La₃Ga₄Ge₄ (P2/m) by r²SCAN -> bulk modulus B 68 GPa
LaYCoCu (Amm2) by r²SCAN -> lanthanum 5d occupation number per atom 2.5, occupied La 5d band centre relative to EF -1.81 eV, lanthanum 4f occupation number per atom 0.2, occupied La 4f band centre relative to EF -1.31 eV, yttrium 4d occupation number per atom 2.1, occupied Y 4d band centre relative to EF -1.72 eV
Y₅Mg₃ (P4/mmm) by r²SCAN -> single-crystal elastic constant C11 66.2 GPa, single-crystal elastic constant C12 24.7 GPa, single-crystal elastic constant C13 37.0 GPa, single-crystal elastic constant C33 53.9 GPa, single-crystal elastic constant C44 46.9 GPa, single-crystal elastic constant C66 34.7 GPa
telluronevskite (Bi₃TeSe₂) by r²SCAN+rVV10 -> Fermi-level density of states g(EF) in the presence of SOC 0.04 per eV per atom
Rh₅Ir₆Cu (Immm) by r²SCAN -> cell volume per atom 13.8 Å3/atom
Ti4AgZn5 (P4/mmm) by r²SCAN -> logarithmic volume derivative of the magnetic moment 0.92, B 113 GPa
SnP₂O₆F₂ (P-3) by r²SCAN+rVV10 -> bulk modulus B 30 GPa
C₂₁H₁₃ClO (P-1) by r²SCAN+rVV10 -> carbon 2p occupation number per atom 2.8, C 2p-band center vs. VBM (occupied states) -4.91 eV, hydrogen 1s occupation number per atom 0.7, H 1s-band center vs. VBM (occupied states) -5.93 eV, oxygen 2p occupation number per atom 4.6, O 2p-band center vs. VBM (occupied states) -3.15 eV